With WC, we obtain for a 2D slab of BiSbS3 (remark: doubtful) a conduction band minimum below the vacuum level of 5.26 eV. Calculations on NbTiBa2S6 (P-3m1, no. 164) with revPBE yield a DOS at the Fermi level of 0.108 states/eV per atom. Calculations on GaInAsSb (Pmm2, no. 25) (+0.75% isotropic strain within the (010) plane) with r2SCAN yield a strain energy of 1.073 meV/atom and an average of the two in-plane principal stresses (tension taken as positive) of 0.820 GPa. With rigid-ion Morse (force field), we obtain for titanium orthosilicate (Cmmm, no. 65) (+2% (001) biaxial strain, out-of-plane dimension fixed) a lowest q = 0 optical phonon frequency ν_opt (minus sign if imaginary) of -63.93 1/cm. With HSE06, we obtain for LiDySe2 (R-3m) a computed bandgap energy of 0.00 eV. Calculations on CoFeC2O6 (R-3, no. 148) with PBE yield a computed bandgap energy of 0.00 eV. Calculations on BaFeF4 (Cmc21) (spins alternating (001) planes) with PBE+rVV10L+U (remark: doubtful: it includes the strain energy of another functional's geometry) yield an energy relative to the ferromagnetically initialized state of -8.94 meV per Fe atom. Calculations on PdPtSi (F-43m, no. 216) (ε = +3% along [001], all other strain components zero) with PBE (remark: doubtful: differences from other cells or methods may come from unequal k-meshes, smearings or other settings; without LO-TO splitting) yield a highest phonon wavenumber at q = 0 (without LO–TO splitting) of 296 1/cm.